DFT results

a (010)-oriented ZnSe2O5 surface (space group No. 15) (terminated by 2 O over ZnO, from the bulk band edges) was studied in HSE06 hybrid DFT, where its conduction band minimum below the vacuum level equals 3.48 eV.
Within HSE06 hybrid DFT, the (11-2) surface of InSe2 (space group C2/m) (ending in 2 Se over In, from the bulk band edges) is found to have a conduction band minimum below the vacuum level of 5.12 eV.
a (001)-oriented MgCoP4O12 surface (space group No. 15) (terminated by O over O and O, from the bulk band edges) was studied in r2SCAN+U, where its conduction band minimum below the vacuum level equals 4.85 eV.
The (101) surface of Ca2Bi (space group I4/mmm) (ending in half a plane of Ca over Ca and Bi, from the bulk band edges) was studied in HSE06 hybrid DFT, where its conduction band minimum below the vacuum level equals 2.39 eV.
Within HSE06 hybrid DFT, a (100)-oriented ordered Cd0.25Zn0.75Se surface (space group No. 38) (terminated by Zn2Se2 over CdZnSe2, from the bulk band edges) is found to have a conduction band minimum below the vacuum level of 4.19 eV.
When La2O3 (P-3m1) is measured, the electron affinity is 1.9 eV. Within r2SCAN meta-GGA, a (201)-oriented bixbyite La2O3 surface (terminated by O (out of 3 O) over La, La, 2 O, 2 O (out of 3 O) and O, from the bulk band edges) is found to have a conduction band minimum below the vacuum level of 0.71 eV.
a (010)-oriented SrLaMgTaO6 surface (space group No. 7) (terminated by O over O and La, from the bulk band edges) was studied in HSE06 hybrid DFT, where its conduction band minimum below the vacuum level equals 1.62 eV.
a (010)-oriented BaCu2SnSe4 surface (space group No. 40) (terminated by Se over 2 Ba, from the bulk band edges) was studied in HSE06 hybrid DFT, where its conduction band minimum below the vacuum level equals 2.52 eV.